Calculated properties

[r2SCAN+rVV10] polar o-HfO2 with 6.25% of the cations replaced by Gd and 1.56% of the O sites left vacant as compensation, (111) layer under equibiaxial strain of -2%, one Hf30Gd2O63 special quasi-random cell, domain-wall-free switching with interchange of spacer and polar sublayers (remark: not checked against measurements): ferroelectric switching barrier = 61.2 meV per formula unit, energy offset of the reversed-polarization state from the starting state, without dopant migration = 19.3 meV per formula unit, P_sp (half the switching charge along c) = 53.3 μC/cm², P_s along the film normal = 31.7 μC/cm²
[r2SCAN] Si-site Ti substitution at the coincidence interface joining tetragonal WSi2(110) to Si-terminated 3C-SiC(111), substitutional solute on the Si sublattice at 3.4 Å from the interfacial plane, 0.71 nm² per solute, 4:9 supercell matching, rotation 0.2°, in-plane strain in SiC of -1.7% and -2.5% (remark: not checked against measurements; an idealized interface, with no sites tried inside the SiC): E_seg vs. substitutional solute in bulk WSi2 (E_seg < 0: segregation favored) = -0.15 eV
[r2SCAN] wurtzite GaN in P63mc, #186, nearest-neighbor B_Ga–Mn_Ga pair, charge +2, Cs symmetry, atom: the defect's B, with 3 N as neighbours: on-site force constant along the stiffest axis (all other atoms fixed) = 26.3 eV/Å², on-site force constant along the intermediate principal axis (all other atoms fixed) = 25.7 eV/Å², lowest eigenvalue of the single-atom Hessian (all other atoms frozen) = 15.2 eV/Å²
[binary-encounter-Bethe (BEB) theory on G0W0 levels//ωB97X-D3(BJ)] gaseous CFCl2Br, name: bromodichlorofluoromethane (remark: not checked against measurements): Maxwellian EII rate coefficient at kT_e = 2 eV = 2.1e-16 m³/s, Maxwellian EII rate coefficient at kT_e = 3 eV = 2.1e-15 m³/s, Maxwellian EII rate coefficient at kT_e = 5 eV = 1.6e-14 m³/s, Maxwellian EII rate coefficient at kT_e = 10 eV = 8.6e-14 m³/s
[rev-vdW-DF2 with HSE06 band edges] ordered Mg0.5Zn0.5O in Pmc21, #26, point defect F_O, ordered alloy, substitution at a 2a site surrounded by 2 magnesium and 2 zinc atoms on average 1.98 Å away, atoms exchanged with the pure elemental phases (remark: not checked against measurements): defect formation energy at mid-gap = -1.29 eV, equilibrium charge state for a mid-gap Fermi level = 1 e
[rev-vdW-DF2//r2SCAN+rVV10] amorphous SiO2 with 4.1 OH per nm², etch step (*O)3SiF + SF4(g) → (*O)2SiF2 + *OSF3 (SF4 breaking the Si-O back bond), at the Si that starts bonded to F at 1.58, O at 1.60, O at 1.61 and O at 1.63 Å, whose 1.60 Å bond breaks, 1.45 nm² cell (remark: not checked against measurements; one patch of a glass that a learned potential made; one site of one small amorphous model; the reference surface relaxed to a lower form; the surface is metastable, as it has a lower form): energy of reaction from isolated reactants to product at the most favorable site sampled = -1.59 eV
[r2SCAN-D4//ωB97X-D3(BJ)] gas-phase abstraction SiH(N(CH3)2)3 + Br → Si(N(CH3)2)3 + HBr: ΔH_rxn at 298 K = 7.8 kJ/mol
[B3LYP-D4/C-PCM with no outer waters] [Ca(C3H2O4)(OH)(H2O)5]- (solvent: water), capped trigonal prismatic, singlet, ligand bound by 1 carboxyl O; ligand, in any protonation state: malonate: highest vibrational wavenumber in the harmonic approximation = 3828 cm⁻¹
[PBEsol ΔSCF on r2SCAN+rVV10 geometries] Al2O3 (amorphous, 7.2 surface OH per nm²), C atom (in C2H6In; bonded to 3 H and In; C-In 2.14 Å) of the adsorbed product of the step O-H* + InMe3 → O-InMe2* + CH4, coverage 0.90 × 10¹⁴ cm⁻² (remark: its lab check passed, but had no case like this; one small patch, and a learned potential made the glass; the surface is metastable, as it has a lower form; the product may have lower forms): C 1s core-level binding energy (CLBE, from the surface's pre-adsorption vacuum level, aligned to one measured peak) = 288.87 eV
[r2SCAN on HSE06 geometries] monoclinic HfO2 in P21/c, #14, nearest-neighbor Nb_Hf–Sc_Hf pair, charge +1, spin 1/2, about C1 symmetry, nucleus: O with 3 Hf at 2.05 to 2.20 Å, 2.61 Å from the atom with the most spin: ¹⁷O quadrupolar coupling constant C_Q = -2.08 MHz, N↑ − N↓ in the atom's Voronoi cell = 0.101 electrons
[harmonic transition-state theory on RPBE//rev-vdW-DF2] reaction Rh(CH2CHCH2)(CO)2* → Rh(CH2CHCH2)(CO)* + CO* on Si-terminated MnP-type RhSi(011) (axes b < a < c) precovered with 3.8 N(CH3)2 per nm², periodic surface cell of 1.58 square nanometres (remark: may be too fast, as any rise to the separated fragments isn't counted; the reactant is unbound in this method, so this means little): log10(k_f/s⁻¹) at 200 °C = 5.3, log10(k_f/s⁻¹) at 300 °C = 6.7, log10(k_f/s⁻¹) at 400 °C = 7.6
[G0W0@ωB97X-D3(BJ)//ωB97X-D3(BJ)] gaseous P(O)H2, name: dihydridooxophosphorus (remark: not checked against measurements): BE of occupied level 1 (levels counted from the highest, degeneracies grouped) = 9.9 eV, BE of occupied level 2 (levels counted from the highest, degeneracies grouped) = 11.5 eV, BE of occupied level 3 (levels counted from the highest, degeneracies grouped) = 11.9 eV, BE of occupied level 4 (levels counted from the highest, degeneracies grouped) = 12.4 eV, BE of occupied level 5 (levels counted from the highest, degeneracies grouped) = 13.8 eV, BE of occupied level 6 (levels counted from the highest, degeneracies grouped) = 14.3 eV
[r2SCAN + T-matrix and Boltzmann transport] bixbyite In2O3 in Ia-3, #206, point defect Pb_In, indium site of C2 point symmetry, charge q = +1, scattering from mobile carriers omitted, [defect] = 1 × 10²⁶ m⁻³ (remark: this method missed its lab check on dopants that give free carriers; the defect's scattering is probably a little low): mean phonon-defect scattering rate τ⁻¹ at a frequency of 0.5 THz = 0.013 ns⁻¹, mean phonon-defect scattering rate τ⁻¹ at a frequency of 1 THz = 0.22 ns⁻¹, mean phonon-defect scattering rate τ⁻¹ at a frequency of 1.5 THz = 1.4 ns⁻¹, mean phonon-defect scattering rate τ⁻¹ at a frequency of 2 THz = 6.8 ns⁻¹, mean phonon-defect scattering rate τ⁻¹ at a frequency of 3 THz = 35 ns⁻¹, mean phonon-defect scattering rate τ⁻¹ at a frequency of 4 THz = 32 ns⁻¹
[harmonic transition-state theory on rev-vdW-DF2] step SiIOH* → OH* + SiI* on the tetragonal polymorph of MoSi2, (110) facet, Mo/Si-terminated (remark: this method missed its lab check on barriers): log10(k_f/s⁻¹) at 200 °C = 2.4, log10(k_f/s⁻¹) at 300 °C = 4.1, log10(k_f/s⁻¹) at 400 °C = 5.3, log10 k_b (s⁻¹ per site, unit coverages) at 300 °C = 6.7
[r2SCAN+rVV10] hydroxylated (001) face of monoclinic-phase ZrO2 bearing 7.5 bridging OH groups per square nanometer, Hf atom (in C7H11HfN; bonded to N and 5 C, and to 3 O of the surface) of the adsorbed product of the step O-H* + O-Hf(C5H5)(NMe2)2* → (O)2Hf(C5H5)(NMe2)* + HNMe2 (earlier: HfCp(NMe2)3 binds at O-H and loses NMe2 as HNMe2), coverage 0.93 × 10¹⁴ cm⁻² (remark: the product may have lower forms): d_Hf-N = 2.23 Å, minimum Hf–C bond length = 2.52 Å, maximum bond distance r_max(Hf–C) = 2.60 Å, shortest adsorbate–surface Hf–O distance = 2.00 Å, Hf-O bond length to surface (max) = 2.06 Å, z coordinate relative to the highest non-hydrogen atom of the slab without adsorbate = 1.0 Å
[r2SCAN] amorphous gallium-zinc oxide (1:1 Ga:Zn), Zn atom (bonded to 4 O; 3.33 Å from the defect) at an O vacancy (charge 0; the missing O was bonded to 1 Ga and 2 Zn; nearest metals Ga at 1.5 Å, Zn at 1.8 Å, Zn at 2.1 Å, Ga at 2.8 Å and Ga at 3.3 Å) (remark: not checked against measurements; a learned potential made the glass; with the core hole its sign may differ): initial-state ΔBE(Zn 1s) vs. the Zn mean in the defect-free film = 0.33 eV, initial-state Zn 1s core-level binding energy shift relative to the same atom in the defect-free structure = -0.08 eV
[harmonic transition-state theory on optB88-vdW//rev-vdW-DF2] Cl loss from adsorbed NiCl2 to give NiCl* and Cl* on Ni/Si-terminated NiSi(111) with 7.8 atoms/nm² of predeposited Ni, periodic surface cell of 1.16 square nanometres (remark: the same calculation in rev-vdW-DF2 missed its lab check on clean surfaces' barriers; the barrier may be too high, as the path starts above the reactants' lowest state; the saddle has no imaginary mode on a rigid slab): log10 k_b (s⁻¹ per site, unit coverages) at 300 °C = 8.9, log₁₀ of the surface reaction probability per collision from the gas phase at 300 °C = 0.0
[r2SCAN+rVV10] fluorinated ZnO(10-10) (wurtzite) with F at 11.9 per nm², surface O atom (bonded to 3 Zn; 2.7 Å below the adsorbate-free surface's top heavy atom) beside intact adsorbed EtSH, coverage 0.75 × 10¹⁴ cm⁻² (remark: the surface is metastable, as it has a lower form; a bond of the surface opens): minimum O–Zn bond length = 1.88 Å, maximum bond distance r_max(O–Zn) = 1.91 Å
[r2SCAN+rVV10] 4-atom Fe cluster on CH3-terminated Si(111), with one CH3 per top-layer Si atom, lowest in energy among the heaped or upright isomers (remark: may include a change of the surface itself; an atom lies within the surface; the lowest form lies wholly beneath the top layer): shortest Fe-Fe distance in the cluster = 2.22 Å, minimum distance to surface H atoms = 1.77 Å, net Hirshfeld spin moment of the cluster = 5.3 μB, cluster/support interaction energy with the isolated cluster kept at its adsorbed geometry (positive for attraction) = 5.15 eV
[rev-vdW-DF2] cleavage of CH3NH2* into CH3NH* + H* on a D0₂₃ ZrAl3(110) slab terminated by Al (remark: not checked against measurements): surface reaction energy ΔE, each adsorbate in its own cell = -0.79 eV
[r2SCAN+rVV10//rev-vdW-DF2] reaction Ti(CH3)(Cp)* → Ti(Cp)* + CH3* on Si/Ti-terminated C54-TiSi2(131) (axes a < b < c) (remark: the same calculation in rev-vdW-DF2 missed its lab check): E_a from the adsorbed reactant = 1.16 eV
[ωB97M-V//ωB97X-D3(BJ)] gaseous MoCl3(NCMe), name: (acetonitrile)trichloromolybdenum: anion energy change on relaxation from the neutral geometry (with rearrangement) = -1.15 eV
[r2SCAN with HSE06 band edges] ordered In0.5Al0.5P in P-4m2, #115, point defect Pt_In, optimal growth conditions for doping, Pt at -1.34 eV and In at -0.24 eV on a chemical-potential scale where the pure elements are 0 (remark: an unsure finite-size correction; not checked against measurements): formation energy at the VBM for charge state -3 = 7.95 eV
[RPBE//r2SCAN+rVV10] F-terminated Si0.5Ge0.5(100)-(2×1) surface with one F per dimer atom, etch step F2(g) → F (on a further Ge) + F (on a further Si), with the surface's Ge-Si parted (the first reaction of F2 near the Si-Ge back bond of (*Ge)SiF3; once the site has reacted with 2 F2), near the site: one Ge atom starts bonded to Si at 2.36, Ge at 2.43, Ge at 2.44, Ge at 2.45 Å, 1.22 nm² cell (remark: not checked against measurements; one random arrangement of the alloy): binding energy of the reactant on the surface before reaction (negative if bound) = 0.12 eV, energy of reaction, separated reactants to product = -6.37 eV
[PBEsol] polar Pca2₁ ZrO2 with cation-site Sc and anion-site H fractions of 3.12% and 1.56% respectively, σ = 0, Zr31ScO63H SQS (one configuration), homogeneous P reversal through P4_2/nmc (remark: not checked against measurements): ferroelectric switching barrier = 40.5 meV per formula unit, energy offset of the reversed-polarization state from the starting state, without dopant migration = 3.1 meV per formula unit, P_sp (half the switching charge along c) = 53.1 μC/cm²
[rev-vdW-DF2] reaction NiCp2(g) + 1/3 (CH3)2NNH2(g) → Ni(s) + 2 CpH(g) + 2/3 HCN(g) (remark: this method missed its lab check, putting depositions too far uphill): reaction energy from total electronic energies = 0.10 eV, ΔG at 200 °C with each gas at 1 bar = -1.02 eV, ΔG at 300 °C with each gas at 1 bar = -1.22 eV, ΔG at 400 °C with each gas at 1 bar = -1.43 eV
[rev-vdW-DF2] SiN(CH3)2 adsorbate on a Sc/Si-terminated ScSi(010) slab (bulk axes c < a < b): net QTAIM charge on the adsorbate = -0.87 e, work-function difference between the surface with and without the adsorbate, one adsorbate per 1.16 nm² = 0.09 eV, maximum harmonic vibrational wavenumber of the adsorbate = 3007 cm⁻¹
[TASK] carbon substituted for silicon near the interface of SiO2 with the (1-100) face of 4H-SiC, site in the amorphous SiO2 film, 0.3 Å off interface 1, bonds to 1 carbon and 3 oxygen (remark: one site in one model; one charge is only metastable; involves a charge that breaks a bond of the interface's own; the same calculation in HSE06 missed its lab check): thermodynamic transition level ε(0/-1) relative to the 4H-SiC valence band maximum = 3.24 eV
[r2SCAN] amorphous 1:4:1 indium-gallium-zinc oxide, O atom (bonded to 1 In and 2 Ga; to 2 In and 2 Ga without the defect; 3.40 Å from the defect) at an O vacancy (charge +2; the missing O was bonded to 3 Ga; nearest metals Ga at 2.4 Å, Ga at 2.7 Å, Ga at 2.9 Å, Ga at 3.3 Å and Ga at 3.5 Å) (remark: not checked against measurements; a learned potential made the glass; without the cell's charged background, about 0.2 eV higher per unit of positive charge; with the core hole its sign may differ): initial-state ΔBE(O 1s) vs. the O mean in the defect-free film = 0.32 eV, initial-state O 1s core-level binding energy shift relative to the same atom in the defect-free structure = -0.07 eV
[r2SCAN] amorphous In-Ga-Zn oxide (In:Ga:Zn = 2:1:2), In atom (neighbours O at 2.07, 2.08, 2.15, 2.20 and 2.21 Å; nearest metal Zn at 2.97 Å; 7.35 Å from the defect) at an O vacancy holding one H (charge 0; as H on metal; the missing O was bonded to 2 Ga and 1 Zn; nearest metals Ga at 1.7 Å, Zn at 1.9 Å, Ga at 2.3 Å, Zn at 3.0 Å and In at 3.4 Å) (remark: not checked against measurements; a learned potential made the glass; it may ionize in a larger cell; this method's Ga and In couplings were 30 to 70% too small in two measured radicals; the isotropic part lacks core polarization; this form is never the stable one in HSE06): isotropic hyperfine interaction with the indium-115 nucleus = 91.7 MHz, smallest-magnitude principal value of the ¹¹⁵In hyperfine tensor = 91.3 MHz, ¹¹⁵In HFCC (intermediate-magnitude principal component) = 91.6 MHz, ¹¹⁵In hyperfine coupling tensor principal component (largest in magnitude) = 92.3 MHz
[HSE06 (relaxed in HSE06)] H interstitial in amorphous In-Hf-O (In:Hf = 5:1), Fermi level at the conduction band edge, relative to ½H2 (remark: a learned potential made the glass; not checked against measurements; some of its traps are shallow in r2SCAN, and may ionise in a larger cell): σ(E_f) over sites, q = -1 = 0.50 eV
[PBE0-D3(BJ) on r2SCAN+rVV10 geometries] non-crystalline Ta3N5, reaction Ta-N + H2S → Ta-SH + H-N of one molecule with one Ta-N bond, attack on the Ta of an TaN6 unit at one 2.06 Å bond chosen for a low saddle point, leaving N shared by 3 Ta at 100° and 144° to that bond (remark: the same calculation in r2SCAN+rVV10 missed its lab check on reaction energies; a learned potential made the glass; other bonds change too; the search is unsure in glasses with a metal; the molecule falls apart with no barrier; includes a lasting rearrangement of the glass; the search may have missed a lower form): energy of reaction from the separated gas molecule and glass, negative when energetically favored = -0.03 eV